First-principles data

r2SCAN predicts that the bound B–vacancy pair, with the vacancy on the V site, in vanadium disilicide (P6_222) (boron with 4 Si and 3 V in its coordination shell) has a B LVM energy (lowest of 3 modes, fixed host) of 69 meV, an energy quantum of the second-highest of the three localised boron vibrations with the host held fixed of 91 meV and a highest vibrational mode energy ħω of B (host atoms fixed) of 94 meV.

r2SCAN predicts that the bound B–vacancy pair, with the vacancy on the Al site, in purple plague (Fm-3m) (B with 7 Al and 1 Au neighbors, one Au leaving its site to form the antisite Au_Al) has a B LVM energy (lowest of 3 modes, fixed host) of 39 meV, an energy quantum of the second-highest of the three localised boron vibrations with the host held fixed of 39 meV and a highest vibrational mode energy ħω of B (host atoms fixed) of 55 meV.

r2SCAN predicts that B migration by the interstitial mechanism in Mo2C (Pbcn) (at the highest saddle for diffusion along [001], B next to 6 Mo) has a ħω of B (softer of two modes perpendicular to the path, fixed host) of 49 meV and a vibrational quantum of B for the higher of two modes orthogonal to the reaction coordinate (rigid host) of 125 meV.

r2SCAN gives B migration by the interstitial mechanism in Hf (P63/mmc) (at the highest saddle for diffusion within the (001) plane, B next to 6 Hf) a ħω of B (softer of two modes perpendicular to the path, fixed host) of 56 meV and a vibrational quantum of B for the higher of two modes orthogonal to the reaction coordinate (rigid host) of 86 meV.

r2SCAN gives the bound B–vacancy pair, with the vacancy on the Pd site, in palladium silicide (P-62m) (most favorable of the nonequivalent Pd sites, B surrounded by 2 Si and 4 Pd atoms) a B LVM energy (lowest of 3 modes, fixed host) of 42 meV, an energy quantum of the second-highest of the three localised boron vibrations with the host held fixed of 51 meV and a highest vibrational mode energy ħω of B (host atoms fixed) of 70 meV.